Computed values

At the RPBE + dilute-defect thermodynamics level, platinum silicide (Pt2Si) (space group I4/mmm) (Si-rich by 0.2 at.%) (remark: the same calculation in r2SCAN missed its lab check on diffusion in compounds) shows an effective activation energy at 300 °C of diffusion by the Pt vacancy, formation plus migration (in the basal plane) of 1.32 eV, an effective activation energy at 300 °C of diffusion by the divacancy, formation plus migration (in the basal plane) of 3.84 eV, an effective activation energy at 300 °C of diffusion by the Pt interstitial, formation plus migration (in the basal plane) of 4.20 eV and an effective activation energy at 300 °C of diffusion by the Si interstitial, formation plus migration (in the basal plane) of 2.17 eV.